K2NaTlO3 (potassium sodium thallium oxide) (P21/c, monoclinic) by r2SCAN -> Pugh's ratio B/G 2.15, compressional wave velocity 3.75 km/s, transverse elastic wave velocity vt 2.01 km/s, average sound velocity 2.24 km/s, ΘD 251 K, minimum lattice thermal conductivity 0.61 W/(m·K)
CsP4H7 (P1, triclinic) by r2SCAN -> average atomic basin volume of cesium from Bader analysis 38.6 Å³, average atomic basin volume of phosphorus from Bader analysis 24.4 Å³, average atomic basin volume of hydrogen from Bader analysis 10.6 Å³